DFT results

1. COTe (R3m), +2% uniaxial strain along [11-20]: optB88-vdW (remark: doubtful: the differences between the cells may be largely numerical noise or rounding; without LO-TO splitting) highest Γ-point phonon frequency 1863 cm^-1
2. ScPt2Si2 (I4/mmm): MACE-MPA-0 (machine-learned potential) (remark: without LO-TO splitting) highest Γ-point phonon frequency 476 cm^-1
3. HfZrTi2Si8 (Pm): SevenNet-l3i5 (machine-learned potential) (remark: without LO-TO splitting) highest Γ-point phonon frequency 393 cm^-1
4. TaNiAgAl (F-43m): HSE12 (remark: without LO-TO splitting) highest Γ-point phonon frequency 309 cm^-1
5. Ti10Zn8GaGe (I4/mmm): PET-MAD-S 1.6 (machine-learned potential) (remark: without LO-TO splitting) highest Γ-point phonon frequency 309 cm^-1
6. SiSn (P63mc): vdW-DF-cx (remark: without LO-TO splitting) highest Γ-point phonon frequency 343 cm^-1
7. Ba6Pt5O15 (R32): PBEsol (remark: without LO-TO splitting) highest Γ-point phonon frequency 625 cm^-1
8. Sr2LuAsO6 (C2/m): PBEsol (remark: without LO-TO splitting) highest Γ-point phonon frequency 773 cm^-1
9. V3Ta4 (R-3): PET-OMAD-S (machine-learned potential) (remark: without LO-TO splitting) highest Γ-point phonon frequency 227 cm^-1
10. Sr2LaNbO6 (C2/m): SevenNet-l3i5+D3(BJ) (machine-learned potential) (remark: without LO-TO splitting) highest Γ-point phonon frequency 733 cm^-1
11. Sc3Pd2Cu (P-3m1): MACE-MPA-0 (machine-learned potential) (remark: without LO-TO splitting) highest Γ-point phonon frequency 186 cm^-1
12. Be2Cd3Se3Te2 (R3m): PET-OMat-S (machine-learned potential) (remark: without LO-TO splitting) highest Γ-point phonon frequency 525 cm^-1
13. MnFeGe (Pmmn): PBEsol (remark: without LO-TO splitting) highest Γ-point phonon frequency 309 cm^-1
14. TaTi5C2 (Pm): PET-OMat-S (machine-learned potential) (remark: without LO-TO splitting) highest Γ-point phonon frequency 685 cm^-1
15. tetragonal CHN (I4mm), under 0.5 GPa pressure: rVV10 (remark: without LO-TO splitting) highest Γ-point phonon frequency 3135 cm^-1
16. cobalt monoboride (CoB) (P63/mmc): PBEsol (remark: without LO-TO splitting) highest Γ-point phonon frequency 768 cm^-1